{"formula": "AuBiTe3", "sg": "R3m, rhombohedral", "xc": "r2SCAN+D4", "density [g/cm³]": 9.06, "energy above competing phases [meV/atom]": 106, "states at Fermi level [per eV per atom]": 0.65}
{"formula": "Pt2VO6", "sg": "I4/m", "xc": "r2SCAN+U", "bulk modulus [GPa]": 135}
{"formula": "Ti3Se", "sg": "I-4, tetragonal", "xc": "GGA-PBEsol", "volume [Å³/atom]": 15.8}
{"formula": "Au2Pd7La3", "sg": "P4/mmm, tetragonal", "case": "spin-orbit: if heavy", "xc": "Ziman's formula (on r2SCAN's electron-phonon coupling, with PBEsol's spin-orbit correction)", "rise of the phonon-limited resistivity with temperature at 300 K in r2SCAN, with any correction for spin-orbit coupling [% per K]": 0.346}
{"formula": "Sm2Hg2W3O12(SO4)", "sg": "P1", "xc": "r2SCAN+rVV10", "energy of formation [eV/atom]": -2.33}
{"formula": "K2Cu2Se3O9", "sg": "P21/c, monoclinic", "xc": "r2SCAN+U", "calculated band gap [eV]": 1.42}
{"formula": "Sc2TiNbCN3", "sg": "P63mc", "xc": "GGA-PBEsol", "bulk modulus [GPa]": 257}
{"formula": "TaO2Br", "sg": "Cmcm", "xc": "r2SCAN, of the electrons alone, at long wavelengths", "birefringence": 0.353, "refractive index": 2.087}
{"formula": "CdAg4Ba", "sg": "Cmmm, orthorhombic", "xc": "GGA-PBEsol", "energy of formation [eV/atom]": -0.19}
{"formula": "kyawthuite (BiSbO4)", "sg": "C2/c, monoclinic", "case": "gap: G0W0", "xc": "r2SCAN+rVV10 with the gap of G₀W₀@r2SCAN, with independent particles", "highest principal long-wave refractive index": 2.17, "energy of the single oscillator that stands for its dispersion [eV]": 8.9}
{"formula": "Ti4WO11", "sg": "Pmm2", "xc": "HSE", "energy of formation [eV/atom]": -2.88}
{"formula": "ScNiIn", "sg": "P-62m", "case": "(30-32) surface, no spin", "xc": "LDA", "surface energy [J/m2]": 1.53}
{"formula": "Li2BaW2O8", "sg": "P21/c", "case": "(102) surface", "xc": "r²SCAN", "ionization energy [eV]": 6.95}
{"formula": "Mo6ZrS8", "sg": "P1, triclinic", "xc": "an independent-particle absorption spectrum (r2SCAN, shifted to HSE06's gap)", "long-wave birefringence by independent particles": 0.258, "spread of the onset of absorption between polarisations [eV]": 0.02, "long-wave refractive index by independent particles": 4.09, "electronic permittivity by independent particles": 16.76, "limiting solar efficiency of a film 100 nm thick [%]": 26.1, "calculated height of the onset of absorption above the band gap [eV]": 0.16}
{"formula": "As2S", "sg": "Cmcm, orthorhombic", "case": "(010) facet", "xc": "r2SCAN+rVV10", "surface energy [J/m2]": 0.13}
{"formula": "TlBiS4", "sg": "P4/nbm", "case": "temperature: 900, bands: hse06, carriers: electrons, doping: 19", "xc": "AMSET without the carriers' screening of phonons (r2SCAN's bands fitted to HSE06's, with spin-orbit coupling)", "Seebeck coefficient with 10¹⁹ electrons per cm³ at 900 K by AMSET [μV/K]": -253, "peak power factor with electrons at 900 K by AMSET [μW/(cm K²)]": 7.8, "peak power factor with electrons at 900 K by AMSET along the best axis [μW/(cm K²)]": 8.9, "ratio of the best axis's peak power factor with electrons at 900 K by AMSET to the worst axis's at that doping": 1.6, "peak figure of merit with electrons at 900 K for an assumed lattice": 0.54}